ZnO, substitutional Se impurity at the O site, total spin moment of 0 μB in the +2 charge state and 1 μB in the +1 charge state | HISS (remark: one vibration describes it poorly; such barriers missed their lab check, and real ones can be far lower) | classical capture barrier from the configuration-coordinate curves (hole capture at charge +1): 0.67 eV